C<sub>2</sub>Mg (P4<sub>2</sub>/mnm, no. 136), Au<sub>Mg</sub>, substitution level 1/16
functional: r2SCAN+rVV10
substitution energy E<sub>sub</sub>: 3.8 eV

Mg<sub>2</sub>Ni<sub>3</sub>P (P6<sub>3</sub>/mmc, no. 194)
functional: DFT (PBEsol)
average volume per atom: 13 Å^3/atom

Hf2Ir2Co2InAl (P-4m2), Rh substituting for Co, 1 in 8
functional: DFT (PBEsol)
electronic density of states near the Fermi level (within about 0.4 eV): 0.460 states/eV per atom
spin polarization ratio near the Fermi energy: 19.19 %
total magnetization of the cell: 7.851 μB
largest single-site spin moment (m<sub>max</sub>): 1.129 μB

ScAu3O6 (P-1), Pb substituting for Au (site 2 of 3), 4.76% Pb
functional: HISS
remark: doubtful
calculated widest gap in the density of states around E<sub>F</sub>: 1.584 eV

beta-O<sub>5</sub>V<sub>2</sub>, Ir<sub>V</sub> (4-fold site), substitution level 1/8
functional: HSE06+D3(BJ)
remark: doubtful: it includes the strain energy of another functional's geometry
substitution energy E<sub>sub</sub>: 7.3 eV

ordered ZnS<sub>0.6</sub>Se<sub>0.4</sub> (100) (Imm2, no. 44), 7.7 Å thick film
functional: sX-LDA
calculated direct gap E<sub>g</sub>,dir: 3.115 eV

orthorhombic MnSbSe2Br(001) slab (Pnma), 12.7 Å film
functional: HISS
remark: not the ground state
CBM depth below vacuum: 4.1 eV

Zr2Ti3Al (P-62c)
functional: DFT (r2SCAN)
electronic density of states near the Fermi level (within about 0.4 eV): 1.128 states/eV per atom

CdPb<sub>2</sub>SnTe<sub>4</sub> (R3m, no. 160), neutral Cd<sub>Te</sub> (next to 3 Cd and 3 Pb), 32-atom supercell
functional: DFT (PBEsol)
calculated HOMO-LUMO energy gap ΔE<sub>HL</sub>: 0.000 eV

Co<sub>4</sub>Fe (I4/m, no. 87)
functional: PET-OMat-S (machine-learned potential)
average volume per atom: 11 Å^3/atom

Cd<sub>2</sub>Cs<sub>2</sub>SnTe<sub>4</sub> (010) (C2/m, no. 12), 4.6 Å thick film
functional: MS-PBEl
IP: 4.2 eV

CMo<sub>2</sub> (P-31m, no. 162)
functional: r2SCAN+D3(BJ)-ATM
electronic density of states near the Fermi level (within about 0.4 eV): 0.655 states/eV per atom

O<sub>3</sub>Rb (010) (P2<sub>1</sub>/c, no. 14), 8.5 Å thick film
functional: DFT (r2SCAN)
remark: doubtful: it includes the strain energy of another functional's geometry
specific surface energy: 0.2 J m-2

S<sub>3</sub>Sn<sub>2</sub>, neutral V<sub>S</sub> (4-fold site) in a sheet, 30-atom supercell
functional: DFT (r2SCAN)
IP: 5.5 eV

IrMgNi<sub>2</sub>O<sub>6</sub> (R3, no. 146), Pt<sub>Ni</sub> (site 1 of 2), substitution level 1/8
functional: hybrid DFT (HSE06)
remark: doubtful
calculated widest gap in the density of states around E<sub>F</sub>: 0.203 eV
calculated HOMO-LUMO energy gap ΔE<sub>HL</sub>: 0.000 eV
total magnetization of the cell: 4 μB
largest single-site spin moment (m<sub>max</sub>): 1.594 μB

TaNbMo12 (R-3)
functional: PET-OMat-S (machine-learned potential)
formation energy per atom: 0.0 eV per atom